Computed values

trigonal ScGe<sub>2</sub>SbSe<sub>5</sub> (P3m1) by DFT-LDA => mean electron mass 0.60 m_e
2H-WSe<sub>2</sub> by GFN1-xTB (tight binding) => theoretical band gap 1.4 eV; vs expt.: band gap = 1.2 eV (n-type)
FeSi-type RuGe by DFT (PBEsol) => lowest optical phonon at the zone centre (negative if imaginary) 118.3 cm⁻¹
orthorhombic HfSn<sub>2</sub>SiO<sub>8</sub> (Pmmm) by HSE06@PBE => theoretical band gap 3.5 eV
monoclinic intermetallic SrHf<sub>5</sub> (P2/m) by DFT (PBEsol) => theoretical band gap 0.0 eV
2H-SnS<sub>2</sub>, (0001) plane strained biaxially by -2.4% by hybrid DFT (HSE06) => theoretical band gap 2.1 eV; vs expt.: unstrained SnS2 (berndtite, P-3m1): band gap = 2.1 eV
Zr2Si3CGe4 (R3m) by PET-MAD-S 1.6 (machine-learned potential) (remark: without LO-TO splitting) => top optical phonon 741 cm-1
YAlSe3 (R-3c) by DFT (PBEsol) => volume 22 Å³/atom
orthorhombic ordered Hf<sub>0.5</sub>Ti<sub>0.5</sub>O<sub>2</sub> (Pmn2<sub>1</sub>), at 6 GPa by vdW-DF-C09 (remark: doubtful) => mean electron mass 1.47 m_e
tetragonal ordered W<sub>0.5</sub>Mo<sub>0.5</sub>O<sub>3</sub> (P4/n), (001) plane strained biaxially by +0.5% by SevenNet-l3i5 (machine-learned potential) => volume 15 Å³/atom
rhombohedral ordered GaSe<sub>0.5</sub>S<sub>0.5</sub> (R3m), sheared by +2.25% between the [1-100] and [0001] axes by PBE+D3(BJ) => hole mass (harmonic mean over directions) 0.308 m_e, energy relative to the unstrained cell 0.409 meV/atom, shear stress 0.264 GPa
tetragonal copper zinc lead sulfide (Cu<sub>2</sub>ZnPbS<sub>4</sub>) (I-4) by DFT (PBE) => lowest optical phonon at the zone centre (negative if imaginary) 71.46 cm⁻¹
Ti4H5 (P-42m), +1.5% biaxial strain in the (001) plane by DFT (PBEsol) => density of states within about 0.2 eV of the Fermi level 0.565 states/eV per atom, energy relative to the unstrained cell 1.398 meV/atom, mean in-plane stress, positive in tension 1.858 GPa
Si7C4Ge3 (Imm2) by DFT (PBE) => density of states within about 0.4 eV of the Fermi level 0.149 states/eV per atom
Na2VFeO4 (C2) by PBE+U => energy of formation -2.1 eV/atom
rhombohedral ordered Sn<sub>0.5</sub>Ge<sub>0.5</sub>Se (R-3m) by PET-OMAD-S (machine-learned potential) => volume 24 Å³/atom
tetragonal HgGeSeTe (P4/mmm) by PET-OMat-S (machine-learned potential) => lowest optical phonon at the zone centre (negative if imaginary) -137.9 cm⁻¹
trigonal ordered In<sub>0.75</sub>Ga<sub>0.25</sub>Se (P3m1) by r2SCAN+D3(BJ) => mean electron mass 0.11 m_e
cadmium iodide (CdI<sub>2</sub>), sheet by DFT (r2SCAN) => theoretical band gap 3.0 eV
tetragonal lead titanium oxide (Pb<sub>3</sub>Ti<sub>2</sub>O<sub>7</sub>) (I4/mmm), lattice parameters set to Pb<sub>3</sub>Zr<sub>2</sub>O<sub>7</sub> values by DFT (r2SCAN) (remark: doubtful) => hole mass (harmonic mean over directions) 2.462 m_e
trigonal GaAl<sub>5</sub>N<sub>3</sub>As<sub>3</sub> (P3m1) by DFT (r2SCAN) => density of states within about 0.4 eV of the Fermi level 0.059 states/eV per atom, shear modulus (Hill average) 53.27 GPa, Young's modulus (Hill average) 137.3 GPa, elastic constant C11 172.8 GPa, elastic constant C12 71.25 GPa, elastic constant C13 70.56 GPa
CaTaPd4P4 (C2/m) by PW91+SOC => theoretical band gap 0.0 eV
trigonal lanthanum lutetium oxide (LaLuO<sub>3</sub>) (P3m1) by WC => mean electron mass 1.13 m_e
trigonal Te<sub>2</sub>MoO<sub>9</sub> (P-3m1) by AM05 (remark: doubtful: it includes the strain energy of another functional's geometry) => energy of formation -1.0 eV/atom
TiSnS4 (Cm), -1% biaxial strain in the (100) plane by PBE+D3(BJ) => theoretical band gap 0.0 eV
tetragonal BaTiO<sub>3</sub>, (001) plane strained biaxially by +0.5% by PET-OMAD-S (machine-learned potential) => energy relative to the unstrained cell 0.546 meV/atom, mean in-plane stress, positive in tension 1.368 GPa
Sn4S3Se4Te (P3m1), +1.5% uniaxial strain along [0001] by r2SCAN+D3(BJ) => density of states within about 0.4 eV of the Fermi level 0.115 states/eV per atom, energy relative to the unstrained cell 0.379 meV/atom, uniaxial stress, positive in tension 0.377 GPa
hexagonal strontium lead phosphide (SrPbP) (P-6m2) by DFT (r2SCAN) => density of states within about 0.2 eV of the Fermi level 0.270 states/eV per atom, mean Fermi velocity 7.415 10⁵ m/s
orthorhombic intermetallic CoNiSn<sub>2</sub> (Pmm2), +2.4% uniaxial deformation along [100], cell otherwise fixed by rVV10 => net moment 0.1 μB/atom
Al4TeSe2S, sheet by HSE06@PBE => theoretical smallest direct gap 2.259 eV
monoclinic SnGe<sub>4</sub>Si<sub>7</sub> (Cm), +2.25% uniaxial strain parallel to [010] by DFT (PBE) => volume 23 Å³/atom
cubic sodium antimonide (NaSb<sub>2</sub>) (Fd-3m) by PBEsol+D3(BJ) (remark: doubtful) => density of states within about 0.2 eV of the Fermi level 0.780 states/eV per atom